Simulation summary

crystal & case & theory & remark & result \\
\hline
the reaction Ni(tmeda)Cl2* + AlH2* → Ni(tmeda)Cl* + AlH2Cl* on Al/Ni-terminated NiAl(110) & tmeda: tetramethylethylenediamine & optB88-vdW//rev-vdW-DF2 & the same calculation in rev-vdW-DF2 missed its lab check; the saddle is only one stage's, and another may be higher; DFT didn't follow the whole path & activation barrier from the separately adsorbed reactants 0.07 eV \\
gas-phase reaction In(iBu)3 → In(iBu)2 + iBu & - & PBE0-D3(BJ) & not checked against measurements & bond dissociation enthalpy at 298 K 237.6 kJ/mol; reaction entropy at 298 K and 1 bar 205 J/(mol K) \\
H3O⁺-mediated Si–O bond hydrolysis in Si(OH)2F–OSiH3 (SiO2 cluster model) in aqueous solution & 1 further explicit water, etchant at 1 mol/L, associative path & LC-ωPBE-D3(BJ)/SMD//B3LYP-D4 & this method missed its lab check; a structure keeps a stray imaginary mode; with so few waters the separated reactants lie too high, so the etchant seems too reactive & Gibbs energy of the second transition state relative to the separated reactants (Si-O breaks and H transfer, 25 °C) 84.1 kJ/mol \\
a-In–Ga–Zn–O with cation ratio In:Ga:Zn = 1:1:4 & In atom (bonded to 6 O at 2.16 to 2.36 Å), quenched structure 4, no defects & r2SCAN & such values missed their lab check, which had only other elements; a learned potential made the glass & quadrupole coupling C_Q of ¹¹⁵In 184 MHz; field-gradient asymmetry η 0.16 \\
amorphous In-Ga-Zn oxide (In:Ga:Zn = 4:1:1) & O atom (bonded to 4 In at 2.09 to 2.46 Å), defect-free, quenched sample 3 & r²SCAN with semicore states & such values missed their lab check; a learned potential made the glass & quadrupole coupling C_Q of ¹⁷O 3.65 MHz \\
bond cleavage in CH3NH2* yielding CH3* and NH2* on a hexagonal MoSi2(10-11) surface terminated by Si atoms & - & r²SCAN+rVV10//rev-vdW-DF2 & the same calculation in rev-vdW-DF2 missed its lab check & activation barrier from the adsorbed reactant 2.23 eV; energy of the transition state relative to the gas-phase reactant 0.78 eV \\
amorphous In-Zn oxide (In:Zn = 1:1) & O atom (bonded to 1 In and 2 Zn; 3.22 Å from the defect) at an O vacancy (charge 0; the missing O was bonded to 2 In and 1 Zn; nearest metals In at 1.7 Å, Zn at 2.0 Å, In at 2.2 Å, In at 3.1 Å and Zn at 3.8 Å) & r2SCAN & such values missed their lab check; a learned potential made the glass & quadrupole coupling C_Q of ¹⁷O 4.30 MHz; field-gradient asymmetry η 0.54 \\
beta-Ga2O3 & Pt-for-Ga substitution (Pt(Ga)), at the 4i position with 6 O nearest neighbours, average bond length 2.00 Å, with elemental reservoirs & r²SCAN with HSE06 band edges & not checked against measurements & formation energy with Fermi level in mid gap 3.69 eV; most stable charge with Fermi level in mid gap 1 e \\